DFT results

[r²SCAN] amorphous 4:2:3 indium-gallium-zinc oxide, Zn atom (neighbours O at 1.93, 1.95, 2.02 and 2.05 Å; nearest metal In at 3.04 Å; 2.35 Å from the defect) at interstitial H (charge +1; as a hydroxyl; nearest metals Zn at 2.4 Å, Zn at 2.5 Å, Ga at 2.6 Å, In at 2.7 Å and In at 2.8 Å) (remark: not checked against measurements; a learned potential made the glass; without the cell's charged background, about 0.2 eV higher per unit of positive charge; with the core hole its sign may differ): initial-state zinc 1s core-electron binding energy minus its mean value in the film without defects = 0.26 eV, change in the atom's initial-state Zn 1s binding energy on introducing the defect = 0.28 eV
[r²SCAN] amorphous indium-zinc oxide (1:3 In:Zn), Zn atom (bonded to 4 O and 1 H; to 4 O without the defect; 1.88 Å from the defect) at an O vacancy holding one H (charge -1; as H on metal; the missing O was bonded to 1 In and 3 Zn; nearest metals Zn at 1.5 Å, Zn at 1.7 Å, Zn at 1.8 Å, Zn at 2.6 Å and Zn at 2.9 Å) (remark: not checked against measurements; a learned potential made the glass; metals trap two of the electrons, and in HSE06 such forms are almost never as stable as charge +1; without the cell's charged background, about 0.2 eV higher per unit of positive charge; with the core hole its sign may differ): initial-state zinc 1s core-electron binding energy minus its mean value in the film without defects = 0.14 eV, change in the atom's initial-state Zn 1s binding energy on introducing the defect = -0.03 eV
[r²SCAN] underdense amorphous InGaZnO4 of density 5.24 g/cm³, Zn atom (bonded to 4 O; 3.96 Å from the defect) at an O vacancy holding two H (charge +2; as one H on metal and a hydroxyl; the missing O was bonded to 2 In and 2 Zn; nearest metals Zn at 1.9 Å, Zn at 2.0 Å, In at 2.3 Å, In at 2.7 Å and Ga at 3.5 Å) (remark: not checked against measurements; a learned potential made the glass; without the cell's charged background, about 0.2 eV higher per unit of positive charge; with the core hole its sign may differ): initial-state zinc 1s core-electron binding energy minus its mean value in the film without defects = -0.15 eV, change in the atom's initial-state Zn 1s binding energy on introducing the defect = -0.02 eV
[r²SCAN] amorphous 2:1:3 indium-gallium-zinc oxide, Zn atom (bonded to 4 O; to 5 O without the defect; 2.25 Å from the defect) at interstitial H (charge +1; as a hydroxyl; nearest metals Zn at 2.3 Å, Zn at 2.3 Å, Zn at 2.7 Å, Zn at 2.7 Å and Ga at 2.8 Å) (remark: not checked against measurements; a learned potential made the glass; without the cell's charged background, about 0.2 eV higher per unit of positive charge; with the core hole its sign may differ): initial-state zinc 1s core-electron binding energy minus its mean value in the film without defects = -0.20 eV, change in the atom's initial-state Zn 1s binding energy on introducing the defect = 0.34 eV
[r²SCAN] amorphous 2:1:2 indium-gallium-zinc oxide, Zn atom (bonded to 5 O; to 4 O without the defect; 1.92 Å from the defect) at an O vacancy (charge +2; the missing O was bonded to 2 In, 1 Ga and 1 Zn; nearest metals Zn at 1.9 Å, Ga at 2.0 Å, In at 2.4 Å, In at 2.6 Å and Ga at 3.3 Å) (remark: not checked against measurements; a learned potential made the glass; without the cell's charged background, about 0.2 eV higher per unit of positive charge; with the core hole its sign may differ): initial-state zinc 1s core-electron binding energy minus its mean value in the film without defects = 0.25 eV, change in the atom's initial-state Zn 1s binding energy on introducing the defect = 0.02 eV
[r²SCAN] amorphous gallium-zinc oxide (1:5 Ga:Zn), Zn atom (bonded to 4 O; 3.40 Å from the defect) at an O vacancy holding one H (charge +1; as H on metal; the missing O was bonded to 1 Ga and 3 Zn; nearest metals Zn at 1.5 Å, Zn at 2.1 Å, Zn at 2.1 Å, Ga at 2.4 Å and Zn at 3.4 Å) (remark: not checked against measurements; a learned potential made the glass; without the cell's charged background, about 0.2 eV higher per unit of positive charge; with the core hole its sign may differ): initial-state zinc 1s core-electron binding energy minus its mean value in the film without defects = -0.30 eV, change in the atom's initial-state Zn 1s binding energy on introducing the defect = 0.01 eV
[r²SCAN] amorphous indium-zinc oxide (1:5 In:Zn), Zn atom (bonded to 4 O; 3.53 Å from the defect) at interstitial H (charge +1; as a hydroxyl; nearest metals Zn at 2.4 Å, In at 2.8 Å, Zn at 2.8 Å, Zn at 2.8 Å and In at 2.9 Å) (remark: not checked against measurements; a learned potential made the glass; includes a lasting rearrangement of the glass; without the cell's charged background, about 0.2 eV higher per unit of positive charge; with the core hole its sign may differ): initial-state zinc 1s core-electron binding energy minus its mean value in the film without defects = 0.28 eV, change in the atom's initial-state Zn 1s binding energy on introducing the defect = -0.01 eV
[r²SCAN] amorphous indium-zinc oxide (1:1 In:Zn), Zn atom (with a share of the trapped electrons; neighbours O at 1.93, 1.95 and 2.02 Å; nearest metal In at 2.64 Å; 2.88 Å from the defect) at interstitial H (charge -1; as a hydroxyl; nearest metals Zn at 2.4 Å, Zn at 2.6 Å, Zn at 2.7 Å, Zn at 2.7 Å and Zn at 2.9 Å) (remark: not checked against measurements; a learned potential made the glass; it may ionize in a larger cell; metals trap two of the electrons, and in HSE06 such forms are almost never as stable as charge +1; includes a lasting rearrangement of the glass; without the cell's charged background, about 0.2 eV higher per unit of positive charge; with the core hole its sign may differ): initial-state zinc 1s core-electron binding energy minus its mean value in the film without defects = 0.24 eV, change in the atom's initial-state Zn 1s binding energy on introducing the defect = 0.63 eV
[r²SCAN] amorphous 4:1:1 indium-gallium-zinc oxide, Zn atom (neighbours O at 1.87, 1.90, 2.00 and 2.11 Å; nearest metal In at 2.90 Å), pristine structure from quench run 1 (remark: not checked against measurements; a learned potential made the glass): initial-state zinc 1s core-electron binding energy minus its mean value in the film without defects = 0.20 eV
[r²SCAN] amorphous 10:1:1 indium-gallium-zinc oxide, Zn atom (neighbours O at 2.01, 2.01, 2.02, 2.13 and 2.43 Å; nearest metal Ga at 3.01 Å; 2.42 Å from the defect) at interstitial H (charge +1; as a hydroxyl; nearest metals Zn at 2.4 Å, In at 2.6 Å, Ga at 2.6 Å, In at 2.7 Å and In at 2.8 Å) (remark: not checked against measurements; a learned potential made the glass; without the cell's charged background, about 0.2 eV higher per unit of positive charge; with the core hole its sign may differ): initial-state zinc 1s core-electron binding energy minus its mean value in the film without defects = 0.34 eV, change in the atom's initial-state Zn 1s binding energy on introducing the defect = 0.31 eV
[r²SCAN] amorphous 5:1:6 indium-gallium-zinc oxide, Zn atom (bonded to 4 O; 3.73 Å from the defect) at interstitial H (charge +1; as a hydroxyl; nearest metals Zn at 2.4 Å, Zn at 2.4 Å, In at 2.5 Å, Zn at 2.8 Å and In at 2.9 Å) (remark: not checked against measurements; a learned potential made the glass; without the cell's charged background, about 0.2 eV higher per unit of positive charge; with the core hole its sign may differ): initial-state zinc 1s core-electron binding energy minus its mean value in the film without defects = -0.12 eV, change in the atom's initial-state Zn 1s binding energy on introducing the defect = 0.04 eV
[r²SCAN] amorphous 1:2:1 indium-gallium-zinc oxide, Zn atom (bonded to 4 O; to 5 O without the defect; 3.99 Å from the defect) at an O vacancy (charge +2; the missing O was bonded to 1 In and 2 Ga; nearest metals Ga at 2.1 Å, In at 2.4 Å, Ga at 2.5 Å, Ga at 3.2 Å and Ga at 3.4 Å) (remark: not checked against measurements; a learned potential made the glass; without the cell's charged background, about 0.2 eV higher per unit of positive charge; with the core hole its sign may differ): initial-state zinc 1s core-electron binding energy minus its mean value in the film without defects = 0.39 eV, change in the atom's initial-state Zn 1s binding energy on introducing the defect = 0.10 eV
[r²SCAN] amorphous indium-zinc oxide (2:1 In:Zn), Zn atom (neighbours O at 2.01, 2.03, 2.12 and 2.25 Å; H at 1.71 Å; nearest metal Zn at 2.88 Å; 1.71 Å from the defect) at an O vacancy holding two H (charge 0; as two H on metals; the missing O was bonded to 2 In and 2 Zn; nearest metals In at 2.1 Å, Zn at 2.2 Å, Zn at 2.3 Å, In at 2.3 Å and Zn at 3.3 Å) (remark: not checked against measurements; a learned potential made the glass; with the core hole its sign may differ): initial-state zinc 1s core-electron binding energy minus its mean value in the film without defects = 0.35 eV, change in the atom's initial-state Zn 1s binding energy on introducing the defect = 0.41 eV
[r²SCAN] amorphous 5:1:3 indium-gallium-zinc oxide, Zn atom (bonded to 4 O; 2.61 Å from the defect) at an O vacancy holding one H (charge +1; as H on metal; the missing O was bonded to 3 In and 1 Zn; nearest metals In at 1.9 Å, In at 2.5 Å, In at 2.5 Å, Zn at 2.6 Å and In at 3.3 Å) (remark: not checked against measurements; a learned potential made the glass; includes a lasting rearrangement of the glass; without the cell's charged background, about 0.2 eV higher per unit of positive charge; with the core hole its sign may differ): initial-state zinc 1s core-electron binding energy minus its mean value in the film without defects = -0.10 eV, change in the atom's initial-state Zn 1s binding energy on introducing the defect = -0.04 eV
[r²SCAN] amorphous 3:2:1 indium-gallium-zinc oxide, Zn atom (bonded to 4 O; 3.84 Å from the defect) at an O vacancy holding one H (charge -1; as H on metal; the missing O was bonded to 2 In and 2 Ga; nearest metals Ga at 2.0 Å, In at 2.1 Å, In at 2.2 Å, Ga at 2.2 Å and In at 3.5 Å) (remark: not checked against measurements; a learned potential made the glass; metals trap two of the electrons, and in HSE06 such forms are almost never as stable as charge +1; without the cell's charged background, about 0.2 eV higher per unit of positive charge; with the core hole its sign may differ): initial-state zinc 1s core-electron binding energy minus its mean value in the film without defects = 0.26 eV, change in the atom's initial-state Zn 1s binding energy on introducing the defect = 0.00 eV
[r²SCAN] amorphous 2:2:1 indium-gallium-zinc oxide, Zn atom (bonded to 4 O; to 5 O without the defect; 3.77 Å from the defect) at interstitial H (charge -1; as H on metal; nearest metals Ga at 1.6 Å, Ga at 2.4 Å, Zn at 2.5 Å, Zn at 3.0 Å and In at 3.5 Å) (remark: not checked against measurements; a learned potential made the glass; usually not the lowest form at this charge; includes a lasting rearrangement of the glass; without the cell's charged background, about 0.2 eV higher per unit of positive charge; with the core hole its sign may differ): initial-state zinc 1s core-electron binding energy minus its mean value in the film without defects = -0.18 eV, change in the atom's initial-state Zn 1s binding energy on introducing the defect = -0.19 eV
[r²SCAN] amorphous 1:3:6 indium-gallium-zinc oxide, Zn atom (bonded to 4 O; to 5 O without the defect; 2.87 Å from the defect) at interstitial H (charge -1; as H on metal; nearest metals Zn at 1.7 Å, Zn at 1.7 Å, Zn at 2.9 Å, Ga at 3.0 Å and Zn at 3.3 Å) (remark: not checked against measurements; a learned potential made the glass; usually not the lowest form at this charge; includes a lasting rearrangement of the glass; without the cell's charged background, about 0.2 eV higher per unit of positive charge; with the core hole its sign may differ): initial-state zinc 1s core-electron binding energy minus its mean value in the film without defects = 0.08 eV, change in the atom's initial-state Zn 1s binding energy on introducing the defect = 0.14 eV
[r²SCAN] amorphous 1:1:2 indium-gallium-zinc oxide, Zn atom (bonded to 4 O; 2.77 Å from the defect) at interstitial H (charge +1; as a hydroxyl; nearest metals Ga at 2.4 Å, Zn at 2.5 Å, Zn at 2.6 Å, Zn at 2.8 Å and Ga at 2.9 Å) (remark: not checked against measurements; a learned potential made the glass; without the cell's charged background, about 0.2 eV higher per unit of positive charge; with the core hole its sign may differ): initial-state zinc 1s core-electron binding energy minus its mean value in the film without defects = 0.00 eV, change in the atom's initial-state Zn 1s binding energy on introducing the defect = 0.03 eV
[r²SCAN] amorphous gallium-zinc oxide (5:1 Ga:Zn), Zn atom (bonded to 4 O; 2.90 Å from the defect) at interstitial H (charge -1; as a hydroxyl; nearest metals Ga at 2.4 Å, Ga at 2.4 Å, Zn at 2.9 Å, Ga at 2.9 Å and Ga at 3.3 Å) (remark: not checked against measurements; a learned potential made the glass; metals trap two of the electrons, and in HSE06 such forms are almost never as stable as charge +1; without the cell's charged background, about 0.2 eV higher per unit of positive charge; with the core hole its sign may differ): initial-state zinc 1s core-electron binding energy minus its mean value in the film without defects = -0.79 eV, change in the atom's initial-state Zn 1s binding energy on introducing the defect = -0.72 eV
[r²SCAN] amorphous gallium-zinc oxide (2:1 Ga:Zn), Zn atom (bonded to 4 O; 3.14 Å from the defect) at an O vacancy (charge +2; the missing O was bonded to 1 Ga and 2 Zn; nearest metals Ga at 1.9 Å, Zn at 2.9 Å, Ga at 2.9 Å, Zn at 3.0 Å and Zn at 3.1 Å) (remark: not checked against measurements; a learned potential made the glass; without the cell's charged background, about 0.2 eV higher per unit of positive charge; with the core hole its sign may differ): initial-state zinc 1s core-electron binding energy minus its mean value in the film without defects = 0.38 eV, change in the atom's initial-state Zn 1s binding energy on introducing the defect = 0.39 eV